First-principles data

According to HSE06 on r2SCAN geometries, an O atom (bonded to 2 In, 1 Ga and 1 Zn; 2.57 Å from the defect) at interstitial H (charge -1; as H on metal; nearest metals In at 1.8 Å, Zn at 2.0 Å, In at 2.8 Å, Ga at 2.9 Å and Zn at 3.2 Å) in amorphous In-Ga-Zn oxide (In:Ga:Zn = 1:3:2) (remark: such values missed their lab check; a learned potential made the glass; usually not the lowest form at this charge) has an electric quadrupole coupling constant C_Q of the O-17 nucleus of 3.98 MHz.

At the r2SCAN level, an O atom (bonded to 1 In, 1 Ga and 1 Zn at 1.84 to 2.11 Å) in amorphous InGaZnO4 (cooled at 270 K/ps) (defect-free, quenched sample 1) (remark: such values missed their lab check; a learned potential made the glass) shows an electric quadrupole coupling constant C_Q of the O-17 nucleus of -4.29 MHz and an EFG tensor asymmetry of 0.65.

At the r2SCAN with semicore states level, an O atom (bonded to 1 In, 2 Ga and 1 Zn at 1.89 to 2.21 Å) in a-In–Ga–Zn–O with cation ratio In:Ga:Zn = 3:1:1 (defect-free, quenched sample 4) (remark: such values missed their lab check; a learned potential made the glass) shows an electric quadrupole coupling constant C_Q of the O-17 nucleus of -3.16 MHz.

According to r2SCAN, an O atom (bonded to 2 In and 1 Ga; 2.40 Å from the defect) at interstitial H (charge +1; as a hydroxyl; nearest metals Ga at 2.5 Å, In at 2.7 Å, In at 3.0 Å, In at 3.3 Å and Zn at 3.5 Å) in amorphous In-Ga-Zn oxide (In:Ga:Zn = 2:1:1) (remark: such values missed their lab check; a learned potential made the glass) has an electric quadrupole coupling constant C_Q of the O-17 nucleus of 4.83 MHz and an EFG tensor asymmetry of 0.78.

According to r2SCAN, an O atom (bonded to 1 Ga and 2 Zn; 3.12 Å from the defect) at an O vacancy holding two H (charge 0; as two H on metals; the missing O was bonded to 2 Ga and 1 Zn; nearest metals Ga at 1.8 Å, Zn at 1.9 Å, Ga at 2.2 Å, Zn at 3.2 Å and Ga at 3.2 Å) in a-GaZnO (Ga:Zn = 1:1) (remark: such values missed their lab check; a learned potential made the glass) has an electric quadrupole coupling constant C_Q of the O-17 nucleus of 5.28 MHz and an EFG tensor asymmetry of 0.34.

At the LAK on r2SCAN geometries level, an O atom (bonded to 2 In and 2 Zn; 3.69 Å from the defect) at interstitial H (charge +1; as a hydroxyl; nearest metals Zn at 2.3 Å, In at 2.6 Å, In at 2.8 Å, Ga at 2.8 Å and Zn at 3.3 Å) in a-In–Ga–Zn–O with cation ratio In:Ga:Zn = 1:1:2 (remark: such values missed their lab check; a learned potential made the glass; the sign means little, as η is near 1) shows an electric quadrupole coupling constant C_Q of the O-17 nucleus of -1.78 MHz.

At the r2SCAN level, an O atom (bonded to 2 Ga and 1 Zn; 3.75 Å from the defect) at interstitial H (charge -1; as a hydroxyl; nearest metals Ga at 2.4 Å, Zn at 2.5 Å, Zn at 2.5 Å, Zn at 2.6 Å and Zn at 3.0 Å) in amorphous Ga-Zn oxide (Ga:Zn = 1:5) (remark: such values missed their lab check; a learned potential made the glass; it may ionize in a larger cell; metals trap two of the electrons, and in HSE06 such forms are almost never as stable as charge +1; includes a lasting rearrangement of the glass) shows an electric quadrupole coupling constant C_Q of the O-17 nucleus of 4.88 MHz and an EFG tensor asymmetry of 0.82.

According to r2SCAN, an O atom (neighbours Ga at 1.95 Å (which has 5 O), In at 2.05 Å (5 O), In at 2.15 Å (6 O), In at 2.35 Å (4 O); 2.9 Å from the defect) at an O vacancy (charge 0; the missing O was bonded to 3 In and 1 Zn; nearest metals Zn at 1.6 Å, In at 1.9 Å, In at 2.5 Å, In at 2.9 Å and In at 3.1 Å) in a-In–Ga–Zn–O with cation ratio In:Ga:Zn = 3:1:2 (remark: such values missed their lab check; a learned potential made the glass; it may ionize in a larger cell) has an electric quadrupole coupling constant C_Q of the O-17 nucleus of 2.23 MHz and an EFG tensor asymmetry of 0.65.

According to r2SCAN with semicore states, an O atom (bonded to 3 In and 1 Zn at 1.98 to 2.17 Å) in a-In–Ga–Zn–O with cation ratio In:Ga:Zn = 5:1:3 (defect-free, quenched sample 4) (remark: such values missed their lab check; a learned potential made the glass) has an electric quadrupole coupling constant C_Q of the O-17 nucleus of 1.73 MHz.

According to r2SCAN with semicore states, an O atom (bonded to 4 Zn at 1.93 to 2.02 Å) in a-InZnO (In:Zn = 1:5) (defect-free, quenched sample 1) (remark: such values missed their lab check; a learned potential made the glass) has an electric quadrupole coupling constant C_Q of the O-17 nucleus of 2.05 MHz.

At the LAK on r2SCAN geometries level, an O atom (bonded to 1 In and 2 Ga at 1.88 to 2.16 Å) in amorphous In-Ga-Zn oxide (In:Ga:Zn = 2:2:1) (defect-free, quenched sample 8) (remark: such values missed their lab check; a learned potential made the glass) shows an electric quadrupole coupling constant C_Q of the O-17 nucleus of 4.41 MHz.

According to r2SCAN, an O atom (bonded to 2 In, 1 Ga and 1 Zn; 3.34 Å from the defect) at an O vacancy (charge +2; the missing O was bonded to 1 In, 1 Ga and 1 Zn; nearest metals Ga at 2.3 Å, Zn at 2.4 Å, In at 2.5 Å, Ga at 2.7 Å and Zn at 3.2 Å) in a-In–Ga–Zn–O with cation ratio In:Ga:Zn = 1:3:6 (remark: such values missed their lab check; a learned potential made the glass) has an electric quadrupole coupling constant C_Q of the O-17 nucleus of 4.73 MHz and an EFG tensor asymmetry of 0.22.

At the r2SCAN level, an O atom (neighbours Ga at 1.89 Å (which has 4 O), Zn at 1.96 Å (4 O), Zn at 2.04 Å (4 O), Zn at 2.09 Å (5 O); 2.46 Å from the defect) at an O vacancy (charge +2; the missing O was bonded to 1 In and 3 Zn; nearest metals Zn at 2.0 Å, Zn at 2.3 Å, In at 2.4 Å, Zn at 2.6 Å and Zn at 3.3 Å) in amorphous In-Ga-Zn oxide (In:Ga:Zn = 1:1:4) (remark: such values missed their lab check; a learned potential made the glass; the sign means little, as η is near 1) shows an electric quadrupole coupling constant C_Q of the O-17 nucleus of -2.95 MHz and an EFG tensor asymmetry of 0.86.

At the r2SCAN with semicore states level, an O atom (bonded to 4 In at 2.09 to 2.45 Å) in a-InZnO (In:Zn = 1:1) (defect-free, quenched sample 3) (remark: such values missed their lab check; a learned potential made the glass) shows an electric quadrupole coupling constant C_Q of the O-17 nucleus of -2.15 MHz.

According to HSE06 on r2SCAN geometries, an O atom (bonded to 3 In; 2.72 Å from the defect) at an O vacancy (charge +2; the missing O was bonded to 3 In; nearest metals In at 2.2 Å, In at 2.3 Å, In at 2.3 Å, In at 3.6 Å and In at 3.6 Å) in a-InGaO (In:Ga = 3:1) (remark: such values missed their lab check; a learned potential made the glass) has an electric quadrupole coupling constant C_Q of the O-17 nucleus of 3.07 MHz.

According to HSE06 on r2SCAN geometries, an O atom (neighbours Ga at 1.82 Å (which has 4 O), Ga at 1.93 Å (5 O), In at 2.19 Å (5 O); 3.68 Å from the defect) at interstitial H (charge -1; as H on metal; nearest metals In at 1.8 Å, In at 2.1 Å, Zn at 2.5 Å, Ga at 2.5 Å and Zn at 3.2 Å) in a-In–Ga–Zn–O with cation ratio In:Ga:Zn = 4:2:3 (remark: such values missed their lab check; a learned potential made the glass; usually not the lowest form at this charge) has an electric quadrupole coupling constant C_Q of the O-17 nucleus of 4.13 MHz and an EFG tensor asymmetry of 0.69.

At the r2SCAN level, an O atom (bonded to 1 In and 2 Ga; 3.72 Å from the defect) at an O vacancy holding one H (charge +1; as H on metal; the missing O was bonded to 1 In and 2 Ga; nearest metals Ga at 1.8 Å, In at 2.2 Å, Ga at 2.9 Å, Ga at 3.4 Å and Ga at 3.6 Å) in a-In–Ga–Zn–O with cation ratio In:Ga:Zn = 2:3:1 (remark: such values missed their lab check; a learned potential made the glass; includes a lasting rearrangement of the glass) shows an electric quadrupole coupling constant C_Q of the O-17 nucleus of 4.87 MHz and an EFG tensor asymmetry of 0.43.

At the HSE06 on r2SCAN geometries level, an O atom (neighbours Zn at 1.94 Å (which has 4 O), Zn at 1.96 Å (4 O), Zn at 1.96 Å (4 O), In at 2.28 Å (6 O); 3.84 Å from the defect) at an O vacancy holding one H (charge +1; as H on metal; the missing O was bonded to 2 In and 2 Zn; nearest metals Zn at 2.0 Å, In at 2.2 Å, Zn at 2.2 Å, In at 2.3 Å and Ga at 3.7 Å) in a-In–Ga–Zn–O with cation ratio In:Ga:Zn = 5:1:6 (remark: such values missed their lab check; a learned potential made the glass) shows an electric quadrupole coupling constant C_Q of the O-17 nucleus of 1.54 MHz and an EFG tensor asymmetry of 0.69.

According to r2SCAN, an O atom (bonded to 3 Ga; 3.10 Å from the defect) at interstitial H (charge -1; as a hydroxyl; nearest metals Ga at 2.4 Å, Ga at 2.4 Å, Ga at 2.8 Å, Ga at 3.2 Å and Ga at 3.4 Å) in amorphous Ga₂O₃ (remark: such values missed their lab check; a learned potential made the glass; metals trap two of the electrons, and in HSE06 such forms are almost never as stable as charge +1; includes a lasting rearrangement of the glass) has an electric quadrupole coupling constant C_Q of the O-17 nucleus of 4.15 MHz and an EFG tensor asymmetry of 0.33.

At the HSE06 on r2SCAN geometries level, an O atom (bonded to 3 Ga and 1 Zn; to 3 Ga without the defect; 2.61 Å from the defect) at an O vacancy holding one H (charge +1; as H on metal; the missing O was bonded to 2 Ga and 1 Zn; nearest metals Ga at 1.8 Å, Zn at 2.0 Å, Ga at 2.5 Å, Zn at 3.1 Å and Ga at 3.3 Å) in a-GaZnO (Ga:Zn = 2:1) (remark: such values missed their lab check; a learned potential made the glass) shows an electric quadrupole coupling constant C_Q of the O-17 nucleus of 3.33 MHz.